Compound  Space group  System  Method  Remark  Substitutional energy [eV]
HfZr2CN2  P-3m1  S_{C} center, 1 out of 4  PET-MAD-S 1.6 (machine-learned potential)  -  0.27
Pt2Ni2SiGe3  Pm  Pb_{Pt} center (next to 5 Ge, 4 Ni and 1 Si), 1 out of 8  optB88-vdW  doubtful: it includes the strain energy of another functional's geometry  4.12
CuAlCr4S8  I-4m2  Sb_{S} center (next to 3 Cr and 1 Cu), 1 out of 16  DFT-LDA  doubtful: it includes the strain energy of another functional's geometry  2.90
In3Ga3P2Sb4  P2  Pb_{In} center (next to 4 Sb), 1 out of 6  DFT (PBEsol)  doubtful: it includes the strain energy of another functional's geometry  0.73